Computed values

[r²SCAN+rVV10] Sr9Sb3N2 [P-3m1]: unscreened plasma energy of free electrons = 2.14 eV, lowest plasmon = 10.05 eV, sunlight absorbed by an opaque piece = 72 %, daylight through a 10 nm film = 74 %, width of hyperbolic range = 0.00 eV, mean interband ε2 from 800 to 2500 nm = 6.9
[r2SCAN meta-GGA] NiCu4Au5 [P4/mmm]: field gradient Vzz (Ni) = -0.98 ×10²¹ V/m², field gradient's asymmetry (Ni) = 0.00, quadrupole coupling size (Ni) = 3.84 MHz, highest NQR line (Ni) = 1.92 MHz
[r²SCAN+U shifted to the HSE06 gap] K2NiF4-type Pr2NiO4 (remark: 4f levels left out): calculated onset above band gap = 1.84 eV, onset of direct absorption at 10 per μm = 5.24 eV, direct absorption at 589 nm = 0.00 per μm, efficiency of an ideal solar cell 0.5 μm thick by direct absorption = 0.1 %
[r2SCAN meta-GGA] Sc3NS2 [P-3m1]: field gradient Vzz (N) = -0.46 ×10²¹ V/m², field gradient's asymmetry (N) = 0.00, quadrupole coupling size (N) = 0.230 MHz, highest NQR line (N) = 0.172 MHz, field gradient Vzz (S) = 1.96 ×10²¹ V/m², field gradient's asymmetry (S) = 0.00
[r2SCAN meta-GGA] MnNiGa2 [P4/mmm]: quadrupole coupling size (Ni) = 6.71 MHz, highest NQR line (Ni) = 3.35 MHz, field gradient Vzz (Ga) = -2.45 ×10²¹ V/m², field gradient's asymmetry (Ga) = 0.00, quadrupole coupling size (Ga) = 10.1 MHz, highest NQR line (Ga) = 5.07 MHz
[r2SCAN meta-GGA] Mg-Pd-Sn compound Mg3Pd2Sn [P4/mmm]: states at the Fermi level = 0.34 per eV per atom
[r2SCAN meta-GGA] Hf2Ni2Zn3 [C2/m]: bulk modulus = 144 GPa
[r2SCAN meta-GGA] La-Mg-In compound La2Mg6In3 [P-62m]: states at the Fermi level per eV per atom of its element (La 5d) = 0.98, states at the Fermi level per eV per atom of its element (La 4f) = 0.12, states at the Fermi level per eV per atom of its element (In 5s) = 0.020, states at the Fermi level per eV per atom of its element (In 5p) = 0.71
[r²SCAN+rVV10] BaAg2BiSb [P4/nmm]: states at Fermi level with spin-orbit coupling = 0.31 per eV per atom
[r2SCAN meta-GGA] ordered CoGe0.5Si0.5 [P21]: elastic constant (C46) = 5.0 GPa
[r²SCAN+U shifted to the HSE06 gap] nickel zirconium tin oxide Ni2ZrSnO6 [R3]: onset of direct absorption at 1 per μm = 4.92 eV, calculated onset above band gap = 0.27 eV, onset of direct absorption at 10 per μm = 5.11 eV, direct absorption at 589 nm = 0.00 per μm, efficiency of an ideal solar cell 0.5 μm thick by direct absorption = 0.0 %
[r²SCAN+U+rVV10] (VO)2(SeO3)2·5H2O [C2/c]: elastic constant (C46) = 0.8 GPa
[r2SCAN meta-GGA] ScTaSn [P4/nmm]: mean interband ε2 from 800 to 2500 nm = 23
[r²SCAN+rVV10] C18H26CuN4O4 [P-1]: net magnetic moment = 0.02 μB/atom
[r2SCAN meta-GGA] Zr-Mn-Al compound ZrMnAl [Amm2]: elastic constant (C11) = 216 GPa, elastic constant (C12) = 36.6 GPa, elastic constant (C13) = 50.2 GPa, elastic constant (C22) = 216 GPa, elastic constant (C23) = 33.7 GPa, elastic constant (C33) = 206 GPa
[r²SCAN shifted to the HSE06 gap] strontium calcium aluminum phosphide Sr2CaAl2P4 [C2/m]: refractive index at long wavelengths = 2.85, electronic permittivity = 8.13, refractive index at 589 nm = 3.21, birefringence at long wavelengths = 0.153, birefringence at 589 nm = 0.318, onset of direct absorption at 1 per μm = 1.51 eV
[r²SCAN+rVV10] Tl2PdI2Br4 [C2/m]: band centre from the valence band top (filled shells, I 5p) = -1.51 eV, electrons per atom (filled shells, Br 4p) = 5.3, band centre from the valence band top (filled shells, Br 4p) = -2.11 eV
[r2SCAN meta-GGA] Ti-Pd-Pt compound Ti2Pd2Pt [Cmcm]: formation energy = -0.79 eV/atom
[r2SCAN meta-GGA] AgCu2F8 [I222]: nearest neighbours (Cu–F) = 1.76 Å, nearest neighbours (Ag–F) = 2.17 Å
[r²SCAN+rVV10] silver magnesium indium telluride AgMgIn2Te4 [Fmm2]: states at Fermi level with spin-orbit coupling = 0.18 per eV per atom
[r2SCAN meta-GGA] Ti-Cr compound Ti5Cr7 [P-3m1]: volume = 13.8 Å³/atom
[r2SCAN meta-GGA] ordered YNiGa0.5Al0.5 [Pm]: plasma frequency = 3.88 eV, rms Fermi velocity = 3.67 ×10⁵ m/s, resistivity times mean free path = 13.0 ×10⁻¹⁶ Ω m², lowest plasma frequency = 3.03 eV, highest plasma frequency = 5.06 eV, resistivity times mean free path along best axis = 7.93 ×10⁻¹⁶ Ω m²
[r2SCAN meta-GGA] gadolinium lutetium vanadium oxide Gd3LuV4O16 [C222]: nearest neighbours (V–O) = 1.71 Å, nearest neighbours (Lu–O) = 2.27 Å, nearest neighbours (Gd–O) = 2.31 Å
[r2SCAN meta-GGA] Li2AlH5 [Cmcm]: electron mass (along a) = 0.53 m_e, electron mass (along c) = 0.60 m_e, electron mass (along b) = 0.62 m_e